At the r²SCAN+rVV10 level, TiRu2P3 in R-3m shows a ΔHf of -0.6 eV/atom.
According to HSE06, TcAs4 in Cc has a ΔHf of -0.2 eV/atom.
At the r²SCAN level, CsNa2YBi2 in P-4 shows a ΔHf of -0.7 eV/atom.
At the r²SCAN+rVV10 level, CuSn2Bi3 in P3m1 shows a ΔHf of 0.0 eV/atom.
According to PBEsol, VMo in Pm-3m has a ΔHf of -0.1 eV/atom.
According to r²SCAN, MgCoC in P3m1 has a ΔHf of 0.1 eV/atom.
At the r²SCAN level, Y4CoSi2 in C2/m shows a ΔHf of -0.6 eV/atom.
At the r²SCAN level, Ta2As3 in C2/m shows a ΔHf of -0.5 eV/atom.
At the r²SCAN level, Mn5As4 in Cmc21 shows a ΔHf of -0.4 eV/atom.
At the r²SCAN+rVV10 level, Li3Sr2CaBi3 in P63/mcm shows a ΔHf of -1.0 eV/atom.
At the r²SCAN level, K2Ba3Ta2Re2O13 in Cmcm shows a ΔHf of -2.7 eV/atom.
At the r²SCAN level, ScMnSi in Pnma shows a ΔHf of -0.7 eV/atom.
At the r²SCAN level, ScTi2Mn in P63/mmc shows a ΔHf of 0.1 eV/atom.
At the r²SCAN level, Ra3BaBi2O9 in P-1 (no spin) shows a ΔHf of -2.1 eV/atom.
According to r²SCAN, YCrMoN4 in Pnma has a ΔHf of -1.0 eV/atom.
At the r²SCAN+rVV10 level, ZnGe2P2 in C2 shows a ΔHf of -0.2 eV/atom.
According to r²SCAN, lutetium tellurate (Lu2TeO6) in P2/c (no spin) has a ΔHf of -2.7 eV/atom.
At the r²SCAN+rVV10 level, Sn3GeTe4 in R-3m shows a ΔHf of -0.2 eV/atom.
At the r²SCAN level, BaAl2ZrO6 in I4/mmm shows a ΔHf of -3.2 eV/atom.
According to r²SCAN, rhodium orthovanadate (RhVO4) in Cmmm has a ΔHf of -1.8 eV/atom.
At the r²SCAN+U+rVV10 level, BiMnF6 in P-1 shows a ΔHf of -2.7 eV/atom.
According to r²SCAN, ZnFe2GeN4 in I-42m has a ΔHf of -0.2 eV/atom.
At the r²SCAN+rVV10 level, AlTiSe3 in Cmc21 shows a ΔHf of -1.2 eV/atom.
At the r²SCAN+rVV10 level, CoSi2Bi in Pmmn shows a ΔHf of 0.0 eV/atom.